Calculated properties

Crystal, Space group, Case, Theory, Remark, Result, lab value
monoclinic SnGeSi₆C₈, "Cm, monoclinic", -, PBE+D3, doubtful, conduction-band effective mass 0.30 m_0, -
monoclinic SnGeSTe(010) slab, "Cm, monoclinic", 8.4-Å-thick slab, BLYP, doubtful: it includes the strain energy of another functional's geometry, surface energy 0.0 J/m², -
monoclinic ZrPtSb₂Br₂, "Pm, monoclinic", "atomically thin sheet, thickness 1 layer", PET-OMAD-S (machine-learned potential), doubtful: it includes the strain energy of another functional's geometry, E_f -0.6 eV/atom, -
orthorhombic Ba₂PdO₃, "Immm, orthorhombic", "Oᵢ (q = 0), vs. pure elements, 30 atoms/cell", MACE-MPA-0 (machine-learned potential), doubtful, energy of formation -0.5 eV, -
HfVN2, P-6m2, "(11-20) surface, 8.9 Å film", LDA, doubtful: it includes the strain energy of another functional's geometry, surface energy 2.0 J/m², -
monoclinic IrPtSi₂, "P2₁/m, monoclinic", "In_{Ir}, 1 of 8 replaced", PBE, doubtful: it includes the strain energy of another functional's geometry, substitution energy 3.8 eV, -
monoclinic Pd₄Si₃Ge, "Pm, monoclinic", -, PET-OMAD-S (machine-learned potential), -, Hill-averaged shear modulus GH 56.99 GPa; aggregate Young's modulus Y (VRH) 152.1 GPa; maximum zone-centre phonon frequency ω_max of the modelled cell 368.4 cm^-1; alloy formation enthalpy from the Pnma parent compounds PdGe and PdSi 4.227 meV/atom; polycrystalline Poisson's ratio ν (Hill average) 0.334; longitudinal wave velocity of the polycrystalline aggregate 5.299 km/s, -
Ni2B, I4/mcm, -, PBEsol, -, E_f -0.4 eV/atom, "formation enthalpy -63.8 kJ/mol (tetragonal, 298 K)"